{"compound": "ordered Hf₀.₂₅Zr₀.₇₅Se₃", "space_group": "Cm, monoclinic", "system": "uniaxial strain ∥ [010]: +3%, transverse dimensions constant", "method": "SevenNet-0+D3(BJ) (machine-learned potential)", "energy relative to the unstrained cell [meV/atom]": 5.345, "uniaxial stress, positive in tension [GPa]": 2.450}
{"compound": "ordered In₀.₅Ga₀.₅P", "space_group": "P3m1, trigonal", "system": "-1.5% (0001) biaxial strain", "method": "PET-OMAD-S (machine-learned potential)", "energy relative to the unstrained cell [meV/atom]": 4.859, "mean in-plane stress, positive in tension [GPa]": -2.345}
{"compound": "SnHgCu₂SSe₃", "space_group": "Cm, monoclinic", "system": "uniaxial strain ∥ [001]: -1.5%, transverse dimensions constant", "method": "DFT-PBEsol", "energy relative to the unstrained cell [meV/atom]": 1.785, "uniaxial stress, positive in tension [GPa]": -1.518}
{"compound": "Ga₄CaO₇", "space_group": "C2/c, monoclinic", "system": "uniaxially strained by +1.6% along [100]", "method": "DFT-r2SCAN", "energy relative to the unstrained cell [meV/atom]": 1.045, "uniaxial stress, positive in tension [GPa]": 1.591}
{"compound": "AlCu₃Pt₄", "space_group": "I4/mmm, tetragonal", "system": "-1% (001) biaxial strain", "method": "EAM (force field)", "remark": "doubtful: it relaxed to a cell whose proportions differ from the given one's by over 8%", "energy relative to the unstrained cell [meV/atom]": 1.303, "mean in-plane stress, positive in tension [GPa]": -1.586}
{"compound": "Mo3Te4", "space_group": "R-3", "system": "+1.6% biaxial strain in the (11-20) plane", "method": "DFT-HSE06", "energy relative to the unstrained cell [meV/atom]": 0.713, "mean in-plane stress, positive in tension [GPa]": 0.550}
{"compound": "Ga₂CuAuLa", "space_group": "P4/nmm, tetragonal", "system": "-0.5% (001) biaxial strain", "method": "DFT-PBEsol", "remark": "doubtful", "energy relative to the unstrained cell [meV/atom]": 0.412}
{"compound": "double perovskite UMgBa₂O₆", "system": "+2% (111) biaxial strain", "method": "DFT-PBEsol", "energy relative to the unstrained cell [meV/atom]": 7.820, "mean in-plane stress, positive in tension [GPa]": 4.180}
{"compound": "Ta₂YLaO₈", "space_group": "C2, monoclinic", "system": "+2% (001) biaxial strain, out-of-plane dimension fixed", "method": "MACE-MPA-0 (machine-learned potential)", "energy relative to the unstrained cell [meV/atom]": 9.035, "mean in-plane stress, positive in tension [GPa]": 4.989}
{"compound": "MoZrSi", "space_group": "Pnma, orthorhombic", "system": "+2% (100) biaxial strain", "method": "PET-OMat-S (machine-learned potential)", "energy relative to the unstrained cell [meV/atom]": 12.59, "mean in-plane stress, positive in tension [GPa]": 5.607}
{"compound": "Pd9NiAg2", "space_group": "P4/mmm", "system": "-3% biaxial strain in the (001) plane, other dimensions held", "method": "DFT-r2SCAN", "remark": "doubtful", "energy relative to the unstrained cell [meV/atom]": 33.71, "mean in-plane stress, positive in tension [GPa]": -13.02}
{"compound": "CuAu₃", "space_group": "Pm-3m, cubic", "system": "+1% (111) biaxial strain", "method": "EAM (force field)", "energy relative to the unstrained cell [meV/atom]": 2.033, "mean in-plane stress, positive in tension [GPa]": 2.058}
{"compound": "Li₄OBr₂", "space_group": "I4/mmm, tetragonal", "system": "+2% (110) biaxial strain", "method": "AM05", "energy relative to the unstrained cell [meV/atom]": 2.730, "mean in-plane stress, positive in tension [GPa]": 1.375}
{"compound": "Fe₅Si", "space_group": "P-3m1, trigonal", "system": "+1% (0001) biaxial strain, out-of-plane dimension fixed", "method": "PET-OMat-S (machine-learned potential)", "energy relative to the unstrained cell [meV/atom]": 2.890, "mean in-plane stress, positive in tension [GPa]": 4.024}
{"compound": "ordered PbS₀.₅Se₀.₅", "system": "nanosheet, -1.6% equibiaxial in-plane strain", "method": "CHGNet 0.3.0 (machine-learned potential)", "energy relative to the unstrained cell [meV/atom]": 2.362, "mean in-plane stress, positive in tension [N/m]": -0.523}
{"compound": "SnS", "space_group": "P2₁/m, monoclinic", "system": "-1.5% (010) biaxial strain", "method": "PET-MAD-S 1.6 (machine-learned potential)", "energy relative to the unstrained cell [meV/atom]": 1.575, "mean in-plane stress, positive in tension [GPa]": -0.716}